{"compound": "V5Ru3", "space_group": "P4/mmm", "method": "TPSS", "remark": "doubtful: it includes the strain energy of another functional's geometry", "heat of formation [eV per atom]": -0.30}
{"compound": "Fe5CoPt4", "space_group": "Cmmm", "method": "mBEEF", "remark": "doubtful: it includes the strain energy of another functional's geometry", "heat of formation [eV per atom]": -0.34}
{"compound": "Ba₂C₃", "space_group": "Pnnm, No. 58", "method": "DFT-PBEsol", "heat of formation [eV per atom]": 0.00}
{"compound": "FHLa₂Se₂", "space_group": "P-6m2, No. 187", "method": "DFT-PBEsol", "heat of formation [eV per atom]": -2.29}
{"compound": "Mn₂SnV", "space_group": "P4/mmm, No. 123", "method": "DFT-PBEsol", "remark": "doubtful", "heat of formation [eV per atom]": 0.02}
{"compound": "AgCuHf₂K₂Se₆", "space_group": "Amm2, No. 38", "method": "DFT-PBEsol", "heat of formation [eV per atom]": -1.07}
{"compound": "Co₄CuPd", "space_group": "Cm, No. 8", "method": "DFT-HSE06", "remark": "doubtful: it includes the strain energy of another functional's geometry", "heat of formation [eV per atom]": -0.06}
{"compound": "CaFeCoSiGe", "space_group": "P4mm", "method": "vdW-DF2", "heat of formation [eV per atom]": -0.39}
{"compound": "Ba₃Ga₃O₁₄SbSi₂", "space_group": "P321, No. 150", "method": "DFT-HSE06", "heat of formation [eV per atom]": -2.60}
{"compound": "BiRh₄Zn₃", "space_group": "I4/mmm, No. 139", "method": "DFT-r2SCAN", "heat of formation [eV per atom]": -0.33}
{"compound": "Co₈MoNb₂Ta", "space_group": "P3m1, No. 156", "method": "AM05", "remark": "doubtful: it includes the strain energy of another functional's geometry", "heat of formation [eV per atom]": -0.12}
{"compound": "Co₂GeMg₂", "space_group": "P4/mbm, No. 127", "method": "DFT-r2SCAN", "remark": "doubtful", "heat of formation [eV per atom]": -0.03}
{"compound": "TiIr2Ga", "space_group": "I4/mmm", "method": "DFT-HSE06", "heat of formation [eV per atom]": -1.01}
{"compound": "Co₃PdS₄Se₄", "space_group": "C2/m, No. 12", "method": "rVV10", "heat of formation [eV per atom]": -0.34}
{"compound": "CrHgTe₄", "space_group": "P2/m, No. 10", "method": "DFT-r2SCAN", "remark": "doubtful: it includes the strain energy of another functional's geometry", "heat of formation [eV per atom]": -0.14}
{"compound": "InNb₃O₉", "space_group": "P6mm, No. 183", "method": "optB88-vdW", "remark": "doubtful: it includes the strain energy of another functional's geometry", "heat of formation [eV per atom]": -2.38}
{"compound": "Sr3Ru2Se7", "space_group": "I4/mmm", "method": "DFT-PBEsol", "heat of formation [eV per atom]": -0.91}
{"compound": "Se₂TaTe₄Ti₂", "space_group": "P3m1, No. 156", "method": "DFT (LDA)", "remark": "doubtful: it includes the strain energy of another functional's geometry", "heat of formation [eV per atom]": -0.59}
{"compound": "CrFe₂Ru", "space_group": "I4/mmm, No. 139", "method": "RPA@PBEsol", "remark": "doubtful: it includes the strain energy of another functional's geometry", "heat of formation [eV per atom]": 0.14}
{"compound": "CaH₄Ti", "space_group": "R-3m, No. 166", "method": "optB88-vdW", "heat of formation [eV per atom]": -0.51}
{"compound": "Ni₂Se₃", "space_group": "R-3, No. 148", "method": "DFT-HSE06", "remark": "doubtful: it includes the strain energy of another functional's geometry", "heat of formation [eV per atom]": -0.29}
{"compound": "CrP₂Se₆", "space_group": "R3, No. 146", "method": "PET-OMat-S (machine-learned potential)", "remark": "doubtful: it includes the strain energy of another functional's geometry", "heat of formation [eV per atom]": -0.18}
{"compound": "AgCu₅", "space_group": "R32, No. 155", "method": "PET-OMat-S (machine-learned potential)", "heat of formation [eV per atom]": 0.07}
{"compound": "Ga₃La₄", "space_group": "R-3, No. 148", "method": "DFT-HSE06", "heat of formation [eV per atom]": -0.52}
{"compound": "AgAlRhTi", "space_group": "I-4m2, No. 119", "method": "DFT-PBEsol", "heat of formation [eV per atom]": -0.37}
{"compound": "Cl₃CuMg", "space_group": "R-3, No. 148", "method": "PET-OMAD-S (machine-learned potential)", "heat of formation [eV per atom]": -1.31}
{"compound": "ordered Bi₂S₁.₅Te₁.₅", "space_group": "R3m, No. 160", "method": "DFT (LDA)", "remark": "doubtful: it includes the strain energy of another functional's geometry", "heat of formation [eV per atom]": -0.33}
{"compound": "C₂PbSeZr₄", "space_group": "P-6m2, No. 187", "method": "DFT-r2SCAN", "heat of formation [eV per atom]": -1.13}
{"compound": "CrGeNi₆", "space_group": "P4/mmm, No. 123", "method": "DFT-r2SCAN", "remark": "doubtful: it includes the strain energy of another functional's geometry", "heat of formation [eV per atom]": -0.09}
{"compound": "BiF₅N₂", "space_group": "Immm, No. 71", "method": "DFT (LDA)", "remark": "doubtful: it includes the strain energy of another functional's geometry", "heat of formation [eV per atom]": -1.48}
{"compound": "Mo₅SSe₄Te₅", "space_group": "P3m1, No. 156", "method": "DFT-HSE06", "remark": "doubtful: it includes the strain energy of another functional's geometry", "heat of formation [eV per atom]": -0.27}
{"compound": "Nb₅SSe₃", "space_group": "Cm, No. 8", "method": "optPBE-vdW", "heat of formation [eV per atom]": -0.74}